DFT results

Crystal & Space group & Method & Remark & Alloy formation enthalpy from the Cmc21 parent compounds InAlS$_{3}$ and InAlTe$_{3}$ [meV atom⁻¹] \\
\hline
AlInSTe$_{2}$ & Cm, no. 8 & PBEsol+D3 & doubtful: it includes the strain energy of another functional's geometry & 50.53 \\